[CCSD(T)//ωB97X-D3(BJ)] electron-impact cracking of RuI₂(CO) gas to RuI₂⁺ + CO + 2e⁻ (remark: not checked against measurements; a ground state's spin is unsure): thermochemical onset at 0 K = 10.25 eV
[CCSD(T)//ωB97X-D3(BJ)] electron-attachment-induced cleavage of vapor-phase SnHBr₂ into neutral SnBr₂ and the atomic hydrogen anion (remark: not checked against measurements): thermochemical onset at 0 K = 0.34 eV